Task: estimate the PBE0-D3(BJ)//ωB97X-D3(BJ) result for the gas-phase abstraction SiBr4 + SiCl3 → SiBr3 + SiBrCl3.
Answer: ΔH of reaction at 298 K -15.2 kJ/mol

Q: What does ωB97M(2)//PBE0-D3(BJ) give for the gas-phase reaction Ir(MeCp)(chd) + H2O → Ir(OH)(chd) + MeCpH (chd: 1,3-cyclohexadiene) (remark: not checked against measurements)?
A: The enthalpy change of the reaction at 298 K is 212.0 kJ/mol.

Q: What does CCSD(T)//PBE0-D3(BJ) give for the gas-phase reaction CH3CHNH → CH3CN + H2 (remark: not checked against measurements)?
A: The molar reaction enthalpy at 298 K is 33.4 kJ/mol.

Task: estimate the ωB97M-V//ωB97X-D3(BJ) result for the gas-phase formation of Zn(HCOO)Cl and HCl from ZnCl2 and HCOOH by protonolysis.
Answer: ΔH of reaction at 298 K 26.8 kJ/mol, reaction free energy ΔG at 100 °C and 1 bar 30.3 kJ/mol, reaction free energy ΔG at 200 °C and 1 bar 31.2 kJ/mol, reaction free energy ΔG at 300 °C and 1 bar 32.0 kJ/mol and reaction free energy ΔG at 400 °C and 1 bar 32.8 kJ/mol

Task: estimate the PBE0-D3(BJ)//ωB97X-D3(BJ) result for the addition reaction MoO2Cl2 + H2O → MoO(OH)2Cl2 in the gas phase (remark: not checked against measurements).
Answer: ΔH of reaction at 298 K 0.8 kJ/mol

Task: estimate the r²SCAN-D4//PBE0-D3(BJ) result for the gas-phase reaction SiBr2(CH3)2 → SiBr2CH3 + CH3 (remark: not checked against measurements).
Answer: molar reaction enthalpy at 298 K 350.1 kJ/mol

Task: estimate the optB88-vdW//PBE0-D3(BJ) result for the gas-phase reaction AlH2(CH3) → AlH + CH4 (remark: not checked against measurements).
Answer: molar reaction enthalpy at 298 K 105.4 kJ/mol

Task: estimate the r²SCAN-D4//ωB97X-D3(BJ) result for SiH2Cl2 + NH2 → SiHCl2 + NH3 (abstraction, gas phase).
Answer: ΔH of reaction at 298 K -65.9 kJ/mol